| Formula | Symmetry | Theory | Result |
|---|---|---|---|
| thallium neptunium tin chloride TlNpSnCl6 | P-31c, trigonal | r²SCAN+rVV10 shifted to the HSE06 gap | n(0) 1.83; high-frequency dielectric constant 3.35; n at 589 nm 1.87; optical anisotropy Δn in the long-wavelength limit 0.071; birefringence at 589 nm 0.080; Abbe value 29 |
| Ca4Te2SeS | P2/m, monoclinic | r²SCAN+rVV10 shifted to the HSE06 gap | n(0) 2.35; high-frequency dielectric constant 5.51; n at 589 nm 2.50; optical anisotropy Δn in the long-wavelength limit 0.004; birefringence at 589 nm 0.005; E_onset (direct absorption, α = 1/μm) 3.14 eV |
| potassium thallium chloride KTl2Cl3 | Immm, orthorhombic | r²SCAN+rVV10 shifted to the HSE06 gap | n(0) 1.92; high-frequency dielectric constant 3.68; n at 589 nm 1.98; optical anisotropy Δn in the long-wavelength limit 0.039; birefringence at 589 nm 0.050; Abbe value 19 |
| thallium nickel manganese chloride Tl3NiMn2Cl9 | P-3m1, trigonal | r²SCAN+U shifted to the HSE06 gap | n(0) 1.99; high-frequency dielectric constant 3.95; n at 589 nm 2.05; optical anisotropy Δn in the long-wavelength limit 0.001; birefringence at 589 nm 0.003; Abbe value 23 |
| ZrP2O7 | Pnnm | r²SCAN shifted to the HSE06 gap | n(0) 1.60; high-frequency dielectric constant 2.55; n at 589 nm 1.61; optical anisotropy Δn in the long-wavelength limit 0.021; birefringence at 589 nm 0.023; Abbe value 48 |
| cesium vanadium molybdenum oxide CsV2MoO8 | P-1, triclinic | r²SCAN+U shifted to the HSE06 gap | n(0) 2.15; high-frequency dielectric constant 4.62; n at 589 nm 2.19; optical anisotropy Δn in the long-wavelength limit 0.151; birefringence at 589 nm 0.328; E_onset (direct absorption, α = 1/μm) 1.40 eV |
| barium lanthanum copper selenide BaLaCuSe3 | Pnma, orthorhombic | r²SCAN+rVV10 shifted to the HSE06 gap | n(0) 2.54; high-frequency dielectric constant 6.48; n at 589 nm 2.77; optical anisotropy Δn in the long-wavelength limit 0.086; birefringence at 589 nm 0.077; E_onset (direct absorption, α = 1/μm) 2.38 eV |
| lithium metaarsenate | C2/c, monoclinic | r²SCAN shifted to the HSE06 gap | n(0) 1.72; high-frequency dielectric constant 2.95; n at 589 nm 1.74; optical anisotropy Δn in the long-wavelength limit 0.055; birefringence at 589 nm 0.055; Abbe value 48 |
| RaPb2(CO3)2F2 | R-3m, rhombohedral | r²SCAN+rVV10 shifted to the HSE06 gap | n(0) 1.91; high-frequency dielectric constant 3.65; n at 589 nm 1.95; optical anisotropy Δn in the long-wavelength limit 0.178; birefringence at 589 nm 0.197; Abbe value 32 |
| Na2Lu3(TeO3)4I3 | P2/c, monoclinic | r²SCAN shifted to the HSE06 gap | n(0) 2.18; high-frequency dielectric constant 4.75; n at 589 nm 2.28; optical anisotropy Δn in the long-wavelength limit 0.021; birefringence at 589 nm 0.032; Abbe value 15 |
| Sr2CuO2I | R-3m, rhombohedral | r²SCAN shifted to the HSE06 gap+SOC | n(0) 1.90; high-frequency dielectric constant 3.61; n at 589 nm 1.95; optical anisotropy Δn in the long-wavelength limit 0.029; birefringence at 589 nm 0.042; Abbe value 23 |
| NaAg2PS4 | I-42m, tetragonal | r²SCAN shifted to the HSE06 gap | n(0) 2.29; high-frequency dielectric constant 5.26; n at 589 nm 2.42; optical anisotropy Δn in the long-wavelength limit 0.019; birefringence at 589 nm 0.006; Abbe value 13 |
| C4H3AgN2O | P2_1/c, monoclinic | r²SCAN+rVV10 shifted to the HSE06 gap | n(0) 1.95; high-frequency dielectric constant 3.79; n at 589 nm 2.01; optical anisotropy Δn in the long-wavelength limit 0.392; birefringence at 589 nm 0.437; Abbe value 21 |
| CaZr(BO3)2 | R-3 | r²SCAN shifted to the HSE06 gap | n(0) 1.77; high-frequency dielectric constant 3.14; n at 589 nm 1.79; optical anisotropy Δn in the long-wavelength limit 0.072; birefringence at 589 nm 0.075; Abbe value 52 |
| strontium indium niobium oxide SrInNbO5 | C2/c, monoclinic | r²SCAN shifted to the HSE06 gap | n(0) 2.00; high-frequency dielectric constant 4.00; n at 589 nm 2.06; optical anisotropy Δn in the long-wavelength limit 0.043; birefringence at 589 nm 0.055; Abbe value 25 |
| PoSeS | P21/m | r²SCAN shifted to the HSE06 gap+SOC | n(0) 4.52; high-frequency dielectric constant 20.4; n at 589 nm 4.93; optical anisotropy Δn in the long-wavelength limit 0.617; birefringence at 589 nm 0.081; E_onset (direct absorption, α = 1/μm) 0.67 eV |